S incorporated interstitially just under the mixed Al–Ru termination of RuAl(110), 1.3 S atoms/nm², lowest-energy site 2.15–4.3 Å below the surface by rev-vdW-DF2 (remark: this method missed its lab check on pure metals; metastable, as a structure with a displaced host atom lies lower) → sulfur absorption energy from H2S gas with release of H2 gas (positive = endothermic) 2.13 eV, energy relative to the adsorbed state S* 4.38 eV
silicon vacancy close to the Si(001)/Si2N2O interface, 3.5 Å into Si from interface 2, 4-fold Si-coordinated site by TASK (remark: one site in one model; shallow levels aren't counted; a nearby site is lower; a lower state of another sort isn't counted; includes a wider rearrangement of the stack; the carrier is trapped on other atoms nearby; its rebonding leaves an atom further out short of a bond) → stable charge state at the Si VBM 1 e, q at E_F = E_CBM of Si -2 e
Re (space group #194), O interstitial, minimum-energy position, CN = 4 (O–Re), via dissociation of H2O into dissolved O and free H2 by DFT (r2SCAN) (remark: this method missed its lab check on heats of solution) → E_sol (no ZPE) 2.51 eV, dissolution energy including zero-point vibrational energy 2.33 eV
bixbyite In2O3 (space group Ia-3), Hf on In's site next to interstitial F, in its lowest form at each charge by DFT (r2SCAN) (remark: not checked against measurements) → lowest eigenvalue of the elastic dipole tensor in charge state 0 (positive for lattice expansion) 1.6 eV, intermediate eigenvalue of the elastic dipole tensor in charge state 0 (positive for lattice expansion) 5.6 eV, largest principal value of the elastic dipole tensor in charge state 0 (positive for lattice expansion) 6.4 eV